DFT results

galena (PbS) (Fm-3m), neutral lead self-interstitial, lead-rich, 32 atoms/cell; r2SCAN meta-GGA; E_form: 3.50 eV
(010)-oriented Cu2CdSiSe3Te surface (Cm), slab thickness = 4.1 Å; r2SCAN meta-GGA; VBM depth below vacuum: 5.59 eV
LaCu2Sb2S2O4 (Fmmm); r2SCAN meta-GGA; density of electronic states g(E) within roughly 0.4 eV on either side of the Fermi level: 0.352 states/eV per atom
(11-20)-oriented Sc2InS surface (R-3m), slab thickness = 5.3 Å; HSE06 hybrid DFT; density of electronic states g(E) within roughly 0.2 eV on either side of the Fermi level: 0.564 states/eV per atom
Sr5Ge3 (I4/mcm), substitutional lanthanum on the strontium site (4-fold site), 10% La substitution; AM05 (remark: doubtful: the average over energy may be far from the value at the Fermi level itself, and can even change the other way); density of electronic states g(E) within roughly 0.4 eV on either side of the Fermi level: 0.402 states/eV per atom
TaMo2CN2 (P-6m2), neutral vacant molybdenum site, supercell of 24 atoms; rev-vdW-DF2; density of electronic states g(E) within roughly 0.4 eV on either side of the Fermi level: 0.304 states/eV per atom
(10-10)-oriented BaRhPt2Ga4 surface (R-3m), slab thickness = 4.9 Å; HISS; electron work function: 4.05 eV
Ca3Pt2Ni7 (R-3m), neutral antisite nickel on the platinum sublattice, 36-site supercell, all Δμ = 0 relative to the elemental phases; r2SCAN meta-GGA (remark: doubtful: it includes the strain energy of another functional's geometry); E_form: 0.68 eV
(100)-oriented SrMnSi surface (P4/nmm), slab thickness = 5.9 Å; HSE06 hybrid DFT; density of electronic states g(E) within roughly 0.2 eV on either side of the Fermi level: 0.242 states/eV per atom; spin polarization near the Fermi level: -9.53 %; maximum local spin moment: 3.441 μB
(101)-oriented Zr4CoPd surface (P4/mcc), slab thickness = 8.3 Å; r2SCAN+rVV10; electron work function: 3.60 eV
PtCu3Al3 (R3m), neutral vacant aluminum site (next to 6 Al and 6 Cu), 28-site supercell, all Δμ = 0 relative to the elemental phases; PET-OMat-S (machine-learned potential); E_form: 1.40 eV
LiSrP (P4/nmm), neutral vacant strontium site, supercell of 24 atoms; r2SCAN+D3(BJ)-ATM (remark: doubtful: the moment doesn't fit the electron count, so bands are partly filled on this k-mesh); total spin magnetic moment of the cell: 0.667 μB; maximum local spin moment: 0.157 μB